Simulation summary

DFT-LDA run on TiO2/GeO2 superlattice (anatase structure, (100) orientation), period: 1 + 1 cation planes, stress: zero, space group: P21/m (remark: not checked against measurements) finished: calculated band gap Eg = 2.33 eV
r2SCAN+rVV10 run on α-cristobalite SiO2(101) with 4.9 single Si-OH groups per nm², reaction O-Sn(NMe2)3* + NH3 → O-Sn(NH2)(NMe2)2* + HNMe2 (co-reactant's ligand exchange; following O-H* + Sn(NMe2)4 → O-Sn(NMe2)3* + HNMe2; the grafted Sn is bonded to one O of the surface), 1.63 nm² surface cell finished: length of the newly formed Sn-N bond in the product = 2.03 Å, length of the newly formed H-O bond in the product = 0.99 Å
optB88-vdW//rev-vdW-DF2 run on reaction TiCl4* + Si* → TiCl3* + SiCl* on Si-terminated C49-TiSi2(021) (axes a < c < b) (remark: the same calculation in rev-vdW-DF2 missed its lab check; the barrier may be too low, as DFT didn't follow the whole path; DFT didn't follow the whole path) finished: activation barrier with respect to the separately adsorbed reactants = 0.39 eV
a mean-field microkinetic model on optB88-vdW//rev-vdW-DF2 (worse than guessing on published processes) run on thermal ALD of Al3Ti on Al-terminated Al3Ti(110) from Ti(N(CH3)2)2Cl2, then Al(CH3)3, doses: 10 Pa for 2 s then 100 Pa for 10 s, with 5 s purges (remark: this model missed its lab check; growth from the precursor alone may be false; the model has no sink for the precursor's carbon, so any that stays limits growth; saturation is unsure, as dense layers rebuild the surface; the cycles deposit an excess of the co-reactant's metal, with solid C favoured; the co-reactant alone keeps depositing its own metal; the precursor alone deposits more if its residues can form a compound) finished: net per-cycle Al growth at 400 °C = 3.0 atoms/nm², net per-cycle Ti growth at 400 °C = 0.00 atoms/nm²
HSE06 hybrid DFT run on m-HfO2, carbon-for-oxygen substitution (CO), charge +1, spin 1/2, on the O site with 3 Hf at a mean 2.08 Å, about C1 symmetry, nucleus: Hf with 7 O at 2.05 to 2.24 Å, 3.03 Å from the atom with the most spin (remark: the isotropic part lacks core polarization) finished: smallest-magnitude principal value of the ¹⁷⁷Hf hyperfine tensor = 7.26 MHz, ¹⁷⁷Hf A-tensor eigenvalue of intermediate magnitude = 7.57 MHz, hafnium-177 hyperfine interaction tensor eigenvalue farthest from zero = 10.1 MHz
r2SCAN meta-GGA run on Ge (Fd-3m) doped with 1.56 at.% substitutional C (6.8×10²⁰ cm⁻³), neutral dopants in a periodic supercell, undoped r2SCAN lattice parameters, without SOC, CBM taken at L (remark: the same calculation in HSE06 missed its lab check; other states lie between the host-like edges; the band edge that is followed isn't the host's outermost in this method; the doped cell is a semimetal) finished: calculated ΔEg on doping (host-like band edges) = -0.069 eV
BEEF-vdW + harmonic transition-state theory on rescaled rev-vdW-DF2 geometries and vibrations run on nitrogen outdiffusion at the molybdenum (110) surface, 1.8 N/nm², most stable site at 2.15–4.3 Å depth → most stable site at depth ≤ 2.15 Å finished: log10 k (k in s⁻¹) at 200 °C = 1.6, log10 k (k in s⁻¹) at 300 °C = 3.6, log10 k (k in s⁻¹) at 400 °C = 5.0
rev-vdW-DF2 run on Ti(C2H5)(CH3)Cl2(ads) → Ti(CH3)Cl2(ads) + C2H5(ads) on γ-TiAl(110) with Al termination (remark: this method puts whole depositions too far uphill) finished: energy change of the surface reaction, each species adsorbed on its own = 0.34 eV
HSE06 on r2SCAN geometries run on InGaZnO4 with an amorphous structure, In atom (neighbours O at 2.05, 2.11, 2.11, 2.21 and 2.38 Å; nearest metal Ga at 3.02 Å; 2.8 Å from the defect) at an O vacancy holding one H (charge 0; as H on metal; the missing O was bonded to 3 In and 1 Zn; nearest metals In at 2.1 Å, Zn at 2.3 Å, In at 2.5 Å, In at 2.8 Å and Ga at 3.0 Å) (remark: a learned potential made the glass; this form is never the stable one in HSE06) finished: spin-up minus spin-down s-electron count in the atomic PAW sphere = 0.005 electrons, atomic p spin population (PAW sphere) = 0.003 electrons, d component of the site-projected spin magnetisation (PAW sphere) = 0.000 electrons
rev-vdW-DF2 run on NH2 adsorbed on Si-terminated TiSi(210) (axes b < c < a) (remark: this method missed its lab check) finished: formation energy ΔEf with respect to gaseous NH3 and H2 = -0.73 eV
r2SCAN+rVV10 run on hydroxylated monoclinic ZrO2(-111), with 4.5 bridging OH per nm², reaction O-H* + Ru(EtCp)(NC4H4) → O-Ru(NC4H4)* + EtCpH (Ru(EtCp)(NC4H4) = (ethylcyclopentadienyl)(pyrrolyl)ruthenium), 1.33 nm² cell finished: Bader charge of the reacting H atom at the transition state = 0.35 e, Bader charge of the reacting Ru atom at the transition state = 0.90 e
BEEF-vdW on rescaled rev-vdW-DF2 geometries run on Zn_Si defect 1.4 Å beneath the Si-terminated MnP-type RhSi(011) surface, unit cell with b < a < c (remark: the same calculation in rev-vdW-DF2 missed its lab check on pure metals) finished: Zn-for-Si substitution energy vs. solid zinc and silicon = 1.47 eV, solute segregation energy (zero at the corresponding site 4.2 Å deep, negative where this site is more stable) = 0.04 eV
r2SCAN meta-GGA run on PtSi (Pnma), free-standing 1.08 nm thick (010) film, 6 atomic layers finished: relaxed interlayer distance between layers 1 and 2 from the top = 1.682 Å, relaxed interlayer distance between layers 2 and 3 from the top = 1.809 Å, relaxed interlayer distance between layers 3 and 4 from the top = 1.797 Å
r2SCAN + T-matrix and Boltzmann transport run on 4H-SiC (P63mc), Se on C's site, 4H polytype, hexagonal (h) C site, neutral, 1e20 defects/cm³, 300 K, relaxation-time approximation (remark: this method missed its lab check) finished: frequency below which phonons carry 50% of the heat = 2.4 THz, phonon mean-free-path threshold below which 50% of heat conduction occurs = 1700 nm
r2SCAN with semicore states run on amorphous In-Ga-Zn oxide (In:Ga:Zn = 1:1:4), In atom (bonded to 6 O at 2.15 to 2.63 Å), defect-free, quenched sample 2 (remark: such values missed their lab check, which had only other elements; a learned potential made the glass) finished: ¹¹⁵In NQCC (C_Q) = 62 MHz
r2SCAN+rVV10 run on pristine (100) surface of TiN, reaction GaMe3 → C3H8Ga* + H* (by C-H scission, with the H going to the surface's N; GaMe3 = trimethylgallium), 1.16 nm² supercell finished: dTS(H–N) of the bond formed in the reaction = 1.19 Å, dTS(C–H) of the bond cleaved in the reaction = 1.64 Å, lower bound on ν_imag of the transition state = 843 1/cm
r2SCAN meta-GGA run on amorphous In2O3, O atom (bonded to 3 In; 3.24 Å from the defect) at an O vacancy (charge 0; the missing O was bonded to 4 In; nearest metals In at 1.8 Å, In at 2.2 Å, In at 2.9 Å, In at 3.0 Å and In at 3.1 Å) (remark: such values missed their lab check; a learned potential made the glass; it may ionize in a larger cell; includes a lasting rearrangement of the glass) finished: C_Q (e²qQ/h) of ¹⁷O = 5.06 MHz, electric-field-gradient (EFG) asymmetry η = 0.30
r2SCAN+rVV10 run on clean (2×2)-reconstructed InAs(111)B surface, reaction H2S(g) → SH* + H* (dissociative adsorption) at two atoms of one trimer (bare As and bare As), 1.92 nm² surface cell finished: ZPE contribution to the surface reaction barrier Ea, referenced to the adsorbed reactant = -0.06 eV, change in the transition-state energy on including ZPE, versus separated reactants = -0.02 eV, ΔE_ZPE of adsorption, prior to reaction = 0.04 eV
rev-vdW-DF2 run on elementary step CHCHCHCCO* + * → CHCHCH* + CCO* on Cu(111) finished: dTS(C–C) of the breaking bond = 2.15 Å, imaginary frequency of the transition state (magnitude, rigid slab) = 239 1/cm, net QTAIM charge on the adsorbate in the transition state = -1.10 e, change in forward activation energy on including zero-point energy = -0.04 eV
rev-vdW-DF2 run on adsorbed cyclo[CH2CH2CH2CHCH] on the Si-terminated CoSi2(111) surface (remark: this method missed its lab check on binding energies) finished: harmonic Gibbs free energy of adsorption at 10 Pa and 200 °C = 0.61 eV, harmonic Gibbs free energy of adsorption at 10 Pa and 300 °C = 0.89 eV, harmonic Gibbs free energy of adsorption at 10 Pa and 400 °C = 1.16 eV
rev-vdW-DF2//r2SCAN+rVV10 run on amorphous AlF3 model, reaction Al(C2H5)* + F* + Zn(C2H5)2(g) → Al(C2H5)2* + ZnF(C2H5)(g) at a top Al atom (originally bonded to 5 F), 1.39 nm² surface cell (remark: not checked against measurements; a state may be metastable; one site of one small amorphous model) finished: ΔE of ligand uptake = 1.69 eV
r2SCAN-D4//ωB97X-D3(BJ) run on gas-phase dissociative electron attachment e⁻ + Ga(acac)3 → Ga(acac)2 + acac⁻, acac: acetylacetonato (remark: not checked against measurements) finished: thermochemical threshold at 0 K = 1.32 eV
r2SCAN on r2SCAN+rVV10 geometries run on bare α-Al2O3(0001), F atom (in F4W; bonded to W, and to Al of the surface) of reacted WF6 (split into F4W (on Al and O) and 2 × F (on Al)), coverage 0.73 per nm² (remark: other products may be lower) finished: ground-state partial charge on F from Bader analysis = -0.78 e, final-state partial charge on F from Bader analysis, including the charge of the core hole = -0.02 e, ΔN_Bader of the adsorbate (core-hole state minus ground state, overestimates charge transfer) = 0.25
PBEsol with a finer k-mesh on r2SCAN+rVV10 geometries run on shorted metal-ferroelectric-metal structure of Pca2_1 Hf0.5Zr0.5O2(001) with W(110) as top and bottom electrodes, 8 cation planes thick, ordered alloy, bcc W strained to fit the film, abrupt single-domain model, polarization counted from cubic fluorite, with 1/2 O added and 1/2 H added for each outermost cation at its top interface, at the top electrode (remark: the same calculation in r2SCAN+rVV10 missed its lab check; includes any change in the interface's bonding) finished: change in electron Schottky barrier height on polarization reversal (P away from minus toward the electrode) = 0.02 eV
HSE06-D3//r2SCAN+rVV10 run on SiH3(NMe2) adsorbed on fluorinated anatase TiO2(101), with 5.2 terminal F and 5.2 bridging F per nm², coverage 0.86 × 10¹⁴ cm⁻², molecular state (remark: not checked against measurements; the program warned about an electronic state; the gap nearly closes, so it's sensitive to the cell and method) finished: E_ads (negative for stable adsorption) = -0.45 eV
ωB97M-V/SMD//B3LYP-D4 run on aqueous OH⁻ etch step on SiN_x (cage cluster Si4(NH)6, Si-N bond broken at corner SiH-NH, other corners H-passivated), explicit solvation by 3 further H2O, 1 mol dm⁻³ etchant, by an associative mechanism (remark: this method missed its lab check; ωB97M-V's Si-N barriers are far below those from measured etch rates) finished: gas-phase electronic contribution to ΔG‡ at 25 °C = -89.3 kJ/mol, implicit-solvent correction to the activation free energy at 25 °C = 58.4 kJ/mol, zero-point component ΔE_ZPE of the Gibbs activation energy at 25 °C = 16.8 kJ/mol, finite-temperature enthalpy correction to the Gibbs free energy barrier (without ZPVE) at 25 °C = -4.1 kJ/mol, ΔG‡ − ΔH‡ at 25 °C (entropic term, −TΔS‡) = 63.3 kJ/mol
HSE06 hybrid DFT run on a regular Zn-O bond near the interface of amorphous Al2O3 on amorphous InGa3Zn2O8, 0.5 Å into the amorphous InGa3Zn2O8 from interface 2, total charge 0, reaction: Zn-O + H2 → Zn-H + H-O (remark: one path at one site in one model; the H2 is bound to the site; the start is hardly a minimum; not checked against measurements) finished: initial-state energy, EIS, with the lone neutral site and H2 in the gas phase as the energy zero = 1.24 eV
PW6B95-D3(BJ)//ωB97X-D3(BJ) run on product complex for the gas-phase ligand-exchange reaction ZrCl4 + Al(CH3)3 → Zr(CH3)Cl3 + Al(CH3)2Cl, singlet spin state (remark: not checked against measurements) finished: ΔH(298 K) relative to separated reactants = -78.2 kJ/mol
binary-encounter-Bethe (BEB) theory on Hartree-Fock orbitals with an ωB97M-V threshold run on gaseous CHCl=CHCl, name: (Z)-1,2-dichloroethylene (remark: not checked against measurements) finished: total EI cross section (70 eV) = 10.3 Å², total EI cross section (100 eV) = 10.0 Å², total EI cross section (200 eV) = 7.85 Å², total EI cross section (500 eV) = 4.55 Å², total EI cross section (1000 eV) = 2.74 Å²
LC-ωPBE-D3(BJ)/SMD//B3LYP-D4 run on H2SO4-mediated Si–N bond cleavage in the Si(NHSiH3)3-NH2 cluster model of SiN_x in water, explicit solvation by 3 extra waters, 1 molar etchant in preassociated form, associative channel (remark: this method missed its lab check; the change with temperature is unreliable; ωB97M-V's Si-N barriers are far below those from measured etch rates) finished: base-10 logarithm of the per-bond Eyring rate in s⁻¹ at 80 °C and a pre-associated etchant concentration of 1 mol L⁻¹ = 8.6, base-10 logarithm of the per-bond Eyring rate in s⁻¹ at 160 °C and a pre-associated etchant concentration of 1 mol L⁻¹ = 9.2
RPBE//r2SCAN+rVV10 run on clean (001) surface of germanium with 2×1 periodicity, reaction Sn (second layer) + Ge (top layer) → Sn (top layer) + Ge (second layer) (direct exchange between the top two layers; the two bonded atoms swap places directly, with no adatom or vacancy to help), 2.56 nm² surface cell (remark: not checked against measurements; a bare dimer is flat rather than buckled in some state; a structure isn't fully relaxed; its electronic state is in doubt) finished: energy barrier = 0.97 eV, reverse barrier height Eb,rev = 1.20 eV, max(Ej − Ei) over all states i and later states j of the reaction path = 1.02 eV
LAK on r2SCAN geometries run on In-Ga-Zn oxide (amorphous, 1:3:2 metal atomic ratio), Zn atom (bonded to 3 O; to 4 O without the defect; 1.80 Å from the defect) at an O vacancy (charge 0; the missing O was bonded to 2 Ga and 1 Zn; nearest metals Ga at 1.6 Å, Ga at 1.7 Å, Zn at 1.8 Å, Ga at 3.7 Å and Zn at 3.9 Å) (remark: such values missed their lab check; a learned potential made the glass) finished: C_Q (e²qQ/h) of ⁶⁷Zn = 9.5 MHz